Simulation summary

| crystal | case | functional | newly formed C-Si bond length in the product (shorter of two) [angstrom] | bond length d_C–Si in the reaction product (longer of two new bonds) [angstrom] |
|---|---|---|---|---|
| otherwise H-covered Si(110) | reaction C2H4(g) → C2H4* (addition to dangling bonds; one C atom bonds to each site) at two top atoms that face each other across a trough (bare Si and bare Si), 1.25 nm² cell | r²SCAN+rVV10 | 1.93 | 1.93 |